First-principles data

Q: What does HSE06 give for P substituting for N (next to 3 Sc and 3 Ti) in Sc2Ti2N3 (space group P-1) (1 in 15) (remark: doubtful: it includes the strain energy of another functional's geometry)?
A: The substitution energy E_sub is 2.99 eV.

Task: estimate the HSE06 result for a cadmium substitutional on aluminum in AlIn₃PAs₃ (space group #6) (site fraction 1/4).
Answer: calculated max. energy gap near EF 0.926 eV and calculated energy gap between occupied and unoccupied states 0.000 eV

Task: estimate the PBEsol result for Ba substituting for Cs (8-fold site) in Cs3MnH5 (space group I4/mcm) (1 in 12).
Answer: calculated max. energy gap near EF 1.242 eV and calculated energy gap between occupied and unoccupied states 0.033 eV

Task: estimate the PET-OMat-S (machine-learned potential) result for intermetallic Sc₃Au₂CuZn₃(101̄0) (space group #189) (18.2 Å slab).
Answer: surface formation energy 1.41 J/m²

Task: estimate the PBEsol result for Heusler GaMnCo₂ (space group #225).
Answer: electronic density of states near the Fermi level (within about 0.4 eV) 0.711 states/eV per atom, spin polarisation in the vicinity of the Fermi level 59.44 % and maximum atom-resolved spin moment 2.641 μB
In experiments on GaMnCo2 (Fm-3m), the ordered moment is 3 μB (L21, for Mn).

Q: What does PBEsol give for a neutral hydrogen interstitial defect in HfMoAs (hafnium molybdenum arsenide) (space group #157) (vs. pure elements, 27 atoms/cell)?
A: The energy of formation is -0.16 eV.

Task: estimate the PBEsol result for a neutral phosphorus vacancy defect in VMnP₂O₈F₂ (space group #2) (vs. pure elements, 28 atoms/cell).
Answer: energy of formation 9.68 eV

Task: estimate the HSE06 result for a (010) film of ScTiGe4 (about 9 Å thick (on the ordered crystal's own axes), with Y for the outermost Sc).
Answer: electronic density of states near the Fermi level (within about 0.2 eV) 0.405 states/eV per atom, spin polarisation in the vicinity of the Fermi level -8.69 % and maximum atom-resolved spin moment 0.638 μB